chalcopyrite MgSnAs₂ by HSE06 → maximum zone-centre vibrational frequency of the computational cell 288.0 cm^-1
tetragonal CrFe₂ScN [No. 123], lattice fixed to that of MoFe₂ScN by PET-OMat-S (machine-learned potential) → maximum zone-centre vibrational frequency of the computational cell 479.8 cm^-1
monoclinic HfRuIBr₅ [No. 8] by r2SCAN+D3(BJ) → maximum zone-centre vibrational frequency of the computational cell 248.1 cm^-1
Li2V2SeS5 [P1] by r²SCAN → maximum zone-centre vibrational frequency of the computational cell 551.4 cm^-1, alloy formation enthalpy from the Cm parent compounds LiVSe₃ and LiVS₃ -4.098 meV per atom
triclinic ordered BaAs₁.₂₅P₁.₇₅ [No. 1] by r²SCAN → maximum zone-centre vibrational frequency of the computational cell 448.8 cm^-1, alloy formation enthalpy from the P21/c parent compounds BaP₃ and BaAs₃ 18.23 meV per atom
hexagonal indium phosphide [No. 194] by GFN1-xTB (tight binding) → maximum zone-centre vibrational frequency of the computational cell 275.0 cm^-1
monoclinic HfSnSe₄ [No. 8] by rVV10 → maximum zone-centre vibrational frequency of the computational cell 239.8 cm^-1
orthorhombic CsRb₃C₄N₄ [No. 42] by r²SCAN → maximum zone-centre vibrational frequency of the computational cell 2138 cm^-1, alloy formation enthalpy from the Pmmn parent compounds RbCN and CsCN 1.964 meV per atom
monoclinic KSbO₂ [No. 15] by SevenNet-l3i5+D3(BJ) (machine-learned potential) (remark: doubtful: it relaxed to a cell whose proportions differ from the given one's by over 8%) → maximum zone-centre vibrational frequency of the computational cell 608.9 cm^-1
monoclinic Mg₂Zn₂Se₃S [No. 5] by PBEsol → maximum zone-centre vibrational frequency of the computational cell 325.7 cm^-1, alloy formation enthalpy from the I4̄2d parent compounds MgZnSe₂ and MgZnS₂ 3.612 meV per atom
monoclinic RbCrTeS [No. 8] by HSE06 → maximum zone-centre vibrational frequency of the computational cell 304.1 cm^-1, largest local spin magnetic moment μ_spin 3.211 Bohr magnetons, alloy formation enthalpy from the R3m parent compounds RbCrS₂ and RbCrTe₂ 63.40 meV per atom
orthorhombic Ca₄MgTe₄S [No. 71] by HSE06 → maximum zone-centre vibrational frequency of the computational cell 269.1 cm^-1